[r2SCAN] ordered NiGa0.6Al0.4 (R-3m, no. 166): net magnetic moment = 0.00 μB per atom
[VASP (PBEsol with hybrid band edges)] 17% WSe2-alloyed WS2:Nb (N_Nb = 10^20.7 cm⁻³, T_growth = 1000 °C, anion share = 0.9) (remark: an upper limit): log10 of the compensating charge per cm³ = 12
[r2SCAN] Rh2Ga9 (Pc, no. 7): density = 7.72 g/cm³, energy above competing phases = 5 meV/atom, cohesive energy = 3.65 eV/atom, states at Fermi level = 0.22 per eV per atom
[r2SCAN+rVV10] PaC (Cmcm, no. 63): volume = 15.8 Å³ per atom
[r2SCAN+rVV10] Au3In2 (P-3m1): formation energy = -0.20 eV per atom
[HSE06+D3] Sc16Sn4O19F18 (P1, no. 1): volume = 11.8 Å³ per atom
[a learned potential, which relaxed it where DFT didn't] YNiBi (F-43m): volume, as a learned potential alone relaxes it = 21.94 Å³ per atom, formation energy, as a learned potential alone relaxes it = -0.771 eV per atom, energy above rivals, as a learned potential alone relaxes it = -57 meV per atom
[r2SCAN] NiPtGe (P4/nmm, no. 129): volume = 14.8 Å³ per atom
[PBE] B2 NiBe, (210)-oriented surface, ISPIN = 1: surface energy = 2.52 J/m²
[r2SCAN] Hf2Ni (I4/mcm), (101) surface, no spin: surface energy = 2.03 J/m²
[our DFT code (PBEsol)] HfO2: polar orthorhombic HfO2 with 1 N, 1 Ti and 1 H added, and 1 Hf and 2 O removed, in charge state +2, structure 1f8fb3: energy from the start = -0.82 eV
[our DFT code (PBEsol)] Si: the Si(001) surface with 2 F and 2 O added, structure 8edf5f: energy from the start = -0.91 eV
[r2SCAN] Mg2TiO3 (P63/mmc, no. 194), (10-10)-oriented surface: surface energy = 1.56 J/m²
[r2SCAN] ZrBe4Al8H (I4/mmm), no spin: formation energy = 0.06 eV per atom
[r2SCAN] Rb2SbF5 (Cmcm, no. 63): depth of the self-trapped hole's level = 3.11 eV, hole self-trapping energy = 1.41 eV
[r2SCAN] Mg2Cu2GaAl (Cmcm): density = 4.93 g/cm³, energy above competing phases = -9 meV/atom, cohesive energy = 3.17 eV/atom, states at Fermi level = 0.19 per eV per atom